DFT results

Task: estimate the r²SCAN on PBEsol geometries result for antisite disorder in Al3Li (space group Pm-3m) (long-range order parameter 0.00, where 1 is ordered and 0 random).
Answer: density of states at the Fermi level 0.34 states/(eV atom) and energy above the perfect crystal 0.043 eV/atom

Q: What does PBEsol give for randomly distributed N vacancies in HfN (space group Fm$\bar{3}$m, #225) (N-site fraction 12%, overall site fraction 5.8/100)?
A: The density of states at the Fermi level is 0.32 states/(eV atom).